Compound  Space group  Case  Method  Mean NN distance [Å]  Slab thickness between the outermost nuclei [Å]  Minimum interatomic distance [Å]
rhombohedral TaMoN  R3m, no. 160  (11-20)-oriented surface, 7.4 Å film  r2SCAN  2.067  5.990  1.967
tetragonal NbIr₈  I4/mmm, no. 139  (100)-oriented surface, 8.2 Å film  r2SCAN  2.619  6.649  2.582
MnP-type tungsten phosphide  -  (110)-oriented surface, 4.2 Å film  r2SCAN  2.404  4.128  2.365
NpCl3  P63/m  (0001) surface, 8.4 Å film  PBEsol  2.709  9.684  2.709
orthorhombic SrSn₄  Cmcm, no. 63  (110)-oriented surface, 9.1 Å film  r2SCAN  3.074  7.688  2.879
MoRuGe4  P21/m  (100) surface, 18.9 Å film  r2SCAN  2.556  17.92  2.494
monoclinic CdZn₂S₃  Cc, no. 9  (010)-oriented surface, 11.7 Å film  r2SCAN  2.331  10.12  2.245
hexagonal Sc₃RhPd₂Ga₃  P-62m, no. 189  (10-10)-oriented surface, 19.0 Å film  r2SCAN  2.656  17.15  2.590
orthorhombic K₂Ag₂GeSe₄  Fddd, no. 70  (001)-oriented surface, 10.7 Å film  HSE06  2.627  8.160  2.358
tetragonal CuAsO₄  I4₁md, no. 109  (110)-oriented surface, 4.5 Å film  r2SCAN  1.776  4.137  1.727
AuInBi  P63mc  (11-20) surface, 9.0 Å film  r2SCAN  2.808  5.832  2.781
orthorhombic LaCrS₃  Pnma, no. 62  (001)-oriented surface, 19.4 Å film  HSE06  2.515  18.83  2.379